| Crystal | Symmetry | System | Method | Cell volume per atom [Å3/atom] |
|---|---|---|---|---|
| Sc5AgS8 | F-43m | +0.5% biaxial strain in the (111) plane | HSE06 | 22.2 |